Computed values

Q: What does DFT (r2SCAN) give for Ti4CoIr (P4/mmm)?
A: The states at Fermi level with spin-orbit coupling is 0.56 per eV per atom and the cohesive energy with spin-orbit coupling is 5.44 eV/atom.

Q: What does DFT (r2SCAN) give for La3Pt8Bi (R3m)?
A: The states at Fermi level with spin-orbit coupling is 0.47 per eV per atom.

Q: What does DFT (r2SCAN) give for ordered W0.25Mo0.75B (Imm2)?
A: The states at Fermi level with spin-orbit coupling is 0.31 per eV per atom.

Task: estimate the DFT (r2SCAN) result for Y4Ta2Ga3C3 (C2/c).
Answer: states at Fermi level with spin-orbit coupling 0.28 per eV per atom